Simulation summary

ordered Hf0.5Zr0.5O2 (Pc, no. 7), C on the O site, polar orthorhombic phase, Hf and Zr in alternate (001) planes, charge +3, spin 1/2, on the O site with 2 Hf and 2 Zr at a mean 2.19 Å, about C1 symmetry, nucleus: Hf with 6 O at 2.03 to 2.29 Å and 1 C at 2.26 Å, 2.26 Å from the atom with the most spin / r2SCAN on HSE06 geometries (remark: the isotropic part lacks core polarization) / Hf-177 isotropic HFCC 37.7 MHz / ¹⁷⁷Hf anisotropic hyperfine parameter b (A∥ = a + 2b) 10.2 MHz
α-quartz SiO2(0001) with 9.7 geminal silanols per nm², etch step (*O)SiF3 + H2O(g) → *OH + SiF3(OH)(g) (H2O breaking the last Si-O back bond; once the site has reacted with 1 HF), 1.44 nm² cell / rev-vdW-DF2//r2SCAN+rVV10 (remark: not checked against measurements) / adsorption energy E_ads prior to reaction, with negative values for exothermic adsorption -0.37 eV / ΔE (separated reactants → separated products) 0.01 eV / lowest reaction energy found among the sites, separated reactants to separated products -0.04 eV / reaction energy before product desorption, relative to the separated reactants -0.45 eV / desorption energy of the volatile product 0.46 eV
a-In-Zn-O (cation ratio In:Zn = 1:1), In atom (bonded to 6 O at 2.13 to 2.28 Å), quenched structure 4, no defects / r2SCAN with semicore states (remark: such values missed their lab check, which had only other elements; a learned potential made the glass; the sign means little, as η is near 1) / quadrupole coupling constant C_Q of ¹¹⁵In -93 MHz
amorphous InGaZnO4 (cooled at 270 K/ps), In atom (bonded to 6 O at 2.15 to 2.33 Å), defect-free, quenched sample 1 / HSE06 on r2SCAN geometries (remark: such values missed their lab check, which had only other elements; a learned potential made the glass; the sign means little, as η is near 1) / quadrupole coupling constant C_Q of ¹¹⁵In 161 MHz
titanium-doped tetragonal-phase ZrO2 (P42/nmc), doping level 6.25% of cation sites, fully relaxed, single Zr30Ti2O64 SQS / r2SCAN (remark: the same calculation in r2SCAN+rVV10 missed its lab check; the cell is held, and may deform if free) / one third of the trace of the static dielectric tensor at fixed strain 54.9 / minimum principal value of the static relative permittivity tensor at fixed strain 18.7 / intermediate principal static κ at fixed strain 70.9 / maximum principal value of the clamped static dielectric tensor (constant strain) 75.3
Mo(110) (clean) vs. a-SiO2 (4.1 OH nm⁻²), initial uptake of MoCl5 after the inhibitor C6H6 (100 Pa; a layer with a one-molecule gap in each cell wherever it stays), P_prec = 10 Pa / transition-state theory on optB88-vdW//r2SCAN+rVV10 (no better than guessing on published processes) (remark: r2SCAN+rVV10 missed its lab check on sticking probabilities; first steps on ideal surfaces, not a film's selectivity; one patch of a glass that a learned potential made; the slab has a lower form; this approach missed its lab check on selectivity; uptake on Mo(110) may be too high; uptake on SiO2 may be too low) / log10 of the Mo(110)/SiO2 uptake rate ratio at 250 °C 0.0 / log10 of the Mo(110)/SiO2 uptake rate ratio at 400 °C 0.4 / log10 of the Mo(110)/SiO2 uptake rate ratio at 550 °C 1.0
gaseous Mo(NtBu)⁺, quartet, cation of: (tert-butylimido)molybdenum / ωB97X-D3(BJ) / Hirshfeld charge q(Mo) 0.86 e / Hirshfeld charge on the NtBu ligand 0.14 e / net Hirshfeld spin population at the Mo site 3.19 / spin population on the N-t-Bu fragment from Hirshfeld analysis -0.19
tungsten silicide (I4/mmm, no. 139), W-site Mo at a (110) planar stacking fault (SF), fault vector 1/4[1-11] / PBEsol on r2SCAN geometries (remark: not checked against measurements) / segregation energy at the site closest to the fault plane (negative = bound) -0.065 eV
the Σ3 (22-1)/(001)[1-10] asymmetric tilt grain boundary in CsCl-type IrAl / RPBE (remark: not checked against measurements) / interfacial work of separation 3.25 J m⁻²
NiAl(110) (bare) versus OH-terminated a-SiO2 at 4.1 per nm², initial uptake of MoCl5 after the inhibitor aniline (100 Pa; a layer with a one-molecule gap in each cell wherever it stays), P_prec = 10 Pa / transition-state theory on r2SCAN+rVV10 (no better than guessing on published processes) (remark: this method missed its lab check on sticking probabilities; first steps on ideal surfaces, not a film's selectivity; one patch of a glass that a learned potential made; the slab has a lower form; this approach missed its lab check on selectivity) / orders of magnitude in uptake-rate ratio, NiAl(110) over SiO2, at 250 °C 1.0 / orders of magnitude in uptake-rate ratio, NiAl(110) over SiO2, at 400 °C 1.8 / orders of magnitude in uptake-rate ratio, NiAl(110) over SiO2, at 550 °C 2.2
titanium disilicide (Fddd, no. 70), hop of a host Si atom into an adjacent Si vacancy, 2.67 Å hop along (0, 0.32, 0) in crystal coordinates, cell axes labeled in order of increasing length / PBEsol (remark: not checked against measurements) / energy barrier E_b 0.34 eV
gallium(III) nitride, Sb on the N site, charge +2, spin 1, about C1 symmetry, nucleus: N with 4 Ga at 1.90 to 1.98 Å, 3.25 Å from the atom with the most spin, mean of 2 alike / HSE06 (remark: the ground state is unsure) / p-projected spin magnetization within the atom's PAW sphere 0.067 electrons
tetragonal (P42/nmc) HfO2 with V on 6.25% of the cation sites and N on 3.12% of the anion sites, stress-free, one quasi-random Hf30V2O62N2 cell / LDA (remark: the same calculation in r2SCAN+rVV10 missed its lab check) / energy relative to the polar orthorhombic Pca2_1 phase 34.0 meV per formula unit
Σ5 (790)/(11 -3 0)[001] asymmetric tilt grain boundary in bcc Ta / RPBE (remark: the same calculation in r2SCAN missed its lab check) / GBE (grain boundary energy) 1.455 J m⁻²
H-covered diamond(111), reaction CH3(g) + H* → CH4(g) (abstraction by a radical) at a surface C atom, surface supercell of 0.88 nm² / transition-state theory on HSE06-D3(BJ)//r2SCAN+rVV10 (remark: r2SCAN+rVV10 missed its lab check on barriers) / log10 r (r in s⁻¹ per free site), from the gas phase at 1 Torr and 700 °C 2.5 / log10 r (r in s⁻¹ per free site), from the gas phase at 1 Torr and 900 °C 2.8 / log10 r (r in s⁻¹ per free site), from the gas phase at 1 Torr and 1100 °C 3.0
H2O + Zr(OH)3(OSi(OH)3) → Si(OH)4 + Zr(OH)4 (in water), 1 M undissociated species in pure water, implicit solvent only / LC-ωPBE-D3(BJ)/SMD//B3LYP-D4 (remark: checked against only a few measurements) / ΔG of reaction (25 °C) 14.9 kJ/mol
bare Pt(111), MoO2Cl2 adsorbed on a full inhibitor layer of acetylacetone (enol) (bound by Hacac → C5H7O2* + ½ H2; 2.4 per nm²), 1.67 nm² cell, gas at 10 Pa / transition-state theory on optB88-vdW//r2SCAN+rVV10 (remark: not checked against measurements; with estimated vibrations) / log10(equilibrium coverage) of the molecularly adsorbed species at 400 °C, as a fraction of sites and with reactions neglected -7.9
anatase TiO2 with 1 Ga for Ti and 1 interstitial Li in 8 formula units, lowest arrangement found, stress-free, space group P222 / HSE06 on r2SCAN+rVV10 geometries (remark: not checked against measurements) / computed band gap 3.6 eV
gas-phase electron-impact dissociative ionization Rh(CO)(NO) + e⁻ → NO⁺ + Rh(CO) + 2e⁻ / r2SCAN-D4//ωB97X-D3(BJ) (remark: not checked against measurements) / reaction threshold energy from thermochemistry at 0 K 12.49 eV
3C-SiC (F-43m), vacancy of C, 3C polytype, charge +1, spin 1/2, about Cs symmetry, nucleus: C with 4 Si at 1.86 to 1.90 Å, 3.57 Å from the atom with the most spin, mean of 4 alike / HSE06 / A(¹³C) principal value (smallest in magnitude) 13.0 MHz / principal ¹³C hyperfine coupling constant of intermediate magnitude 13.2 MHz / largest-magnitude principal value of the ¹³C hyperfine tensor 21.8 MHz / core spin-polarisation contribution to the ¹³C Fermi contact term -2.57 MHz
titanium silicocarbide (P6_3/mmc, no. 194), Cu on the Ti site, energetically preferred site among the inequivalent ones / r2SCAN / Bader charge on Cu 0.39 e / magnetic moment on the Cu atom 0.0 μ_B / relaxation volume -1.3 Å^3 / shortest Cu-C interatomic distance 2.11 angstrom / shortest Cu-Si interatomic distance 2.65 angstrom
splitting of surface-bound PF into adsorbed fluorine and phosphorus atoms on Ir(111) / harmonic transition-state theory on RPBE//rev-vdW-DF2 / log10 of the rate constant of the forward reaction in s⁻¹ at 200 °C 1.5 / log10 of the rate constant of the forward reaction in s⁻¹ at 300 °C 3.5 / log10 of the rate constant of the forward reaction in s⁻¹ at 400 °C 4.9 / log10(k_rev/s⁻¹) at 300 °C, per site at unit coverages 8.7
gas-phase reaction BH2(OMe) → BH(OMe) + H / r2SCAN-D4//PBE0-D3(BJ) (remark: not checked against measurements) / bond dissociation enthalpy, ΔH_298 415.1 kJ/mol
pair of neutral He and Ge atoms in vacuum, lowest-lying state found, classical elastic scattering, repulsive part of the interaction, vs. relative kinetic energy / scalar-relativistic CCSD(T) (remark: not checked against measurements) / cross section for momentum transfer at an energy of 100 eV 1.34 Å² / cross section for momentum transfer at an energy of 300 eV 0.635 Å² / cross section for momentum transfer at an energy of 1000 eV 0.240 Å² / cross section for momentum transfer at an energy of 3000 eV 0.0871 Å²
amorphous In-Ga-Zn oxide (In:Ga:Zn = 1:3:2), Zn atom (bonded to 5 O; 3.87 Å from the defect) at an O vacancy holding one H (charge -1; as H on metal; the missing O was bonded to 2 In and 1 Ga; nearest metals Ga at 1.8 Å, In at 1.8 Å, In at 2.0 Å, Ga at 3.2 Å and Ga at 3.2 Å) / LAK on r2SCAN geometries (remark: such values missed their lab check; a learned potential made the glass; it may ionize in a larger cell; metals trap two of the electrons, and in HSE06 such forms are almost never as stable as charge +1) / ⁶⁷Zn C_Q -15.8 MHz
dicobalt hexacarbonyl tert-butylacetylene adsorbed on bare bixbyite Y2O3(111), adsorbed without dissociation, 0.52/nm² / RPBE-D3//r2SCAN+rVV10 (remark: not checked against measurements) / adsorption energy, defined as E(adsorbate/surface) − E(surface) − E(free adsorbate) -1.97 eV
zinc-blende Ge0.5Si0.5, Ru on the Si site, ordered cell, neutral defect density 1e20 cm⁻³ / PBEsol (partly with r2SCAN force constants) + T-matrix and Boltzmann transport (remark: the same calculation in r2SCAN missed its lab check; from a small supercell, whose images affect the defect strongly; the real, disordered material conducts heat much less well) / average mass-only phonon-defect scattering rate at 0.5 THz 0.013 ns⁻¹ / average mass-only phonon-defect scattering rate at 1 THz 0.25 ns⁻¹ / average mass-only phonon-defect scattering rate at 1.5 THz 2.1 ns⁻¹ / average mass-only phonon-defect scattering rate at 2 THz 23 ns⁻¹ / average mass-only phonon-defect scattering rate at 3 THz 26 ns⁻¹ / average mass-only phonon-defect scattering rate at 4 THz 19 ns⁻¹
clean Ru(0001), S atom (bonded to 3 Ru of the surface) of reacted H2S (split into S (on Ru) and 2 × H (on Ru)), adsorbate coverage of 0.99 per nm² / r2SCAN+rVV10 (remark: other products may be lower) / distance from S to the nearest surface Ru atom 2.29 angstrom / S-Ru bond length to surface (max) 2.31 angstrom / perpendicular height above the outermost heavy atom of the adsorbate-free substrate 1.7 angstrom
wurtzite CdS, 180° domain wall, (11-20) wall plane, armchair IDB, +3% biaxial strain in the c-plane / LDA on r2SCAN+rVV10 geometries (remark: not checked against measurements) / DW energy 110.3 mJ/m² / areal energy barrier for rigid domain-wall motion by one step 79.6 mJ/m²
polar orthorhombic (Pca21) HfO2 with Al on 6.25% of the cation sites and F on 3.12% of the anion sites, fully relaxed, single Hf30Al2O62F2 SQS / r2SCAN+rVV10 / average volume per cation 32.96 Å^3 / mean polar shift of the anions from ideal fluorite positions 0.256 angstrom
the gas-phase dissociative ionization e⁻ + GeCl2(OH)2 → GeCl(OH)2⁺ + Cl + 2 e⁻ / B2GP-PLYP-D3(BJ)//ωB97X-D3(BJ) (remark: not checked against measurements) / reaction threshold energy from thermochemistry at 0 K 11.90 eV
W(110)-supported Ru6 cluster, best structure from the search, no reaction with the substrate / PBEsol (remark: the same calculation in r2SCAN+rVV10 missed its lab check) / binding energy per atom relative to isolated adatoms (positive = bound) 0.08 eV / energy required to detach a single atom from the cluster onto the bare surface as an isolated adatom 0.05 eV / energy per atom relative to the bulk metal 0.15 eV / average binding energy per atom of the supported cluster, free-atom reference (positive = bound) 7.61 eV / dissociation energy into adsorbed 4-atom and 2-atom clusters 0.21 eV / dissociation energy into adsorbed 3-atom and 3-atom clusters 0.18 eV